Calculated properties

| crystal | symmetry | theory | powder SHG coefficient [pm/V] | max. d_SHG (all polarizations parallel) [pm/V] | Miller's rule coefficient Δ [pm/V] |
|---|---|---|---|---|---|
| monoclinic Al₂InN₃ | Cc | DFT (r2SCAN) | 1.96 | 2.82 | 0.028 |